Ta [Im-3m], nitrogen atoms inserted at random interstitial positions, c = 6.0/100 per lattice site; PBEsol; shortest N–N distance 2.93 Å; shortest N–Ta distance 1.93 Å; shortest Ta–Ta distance 2.59 Å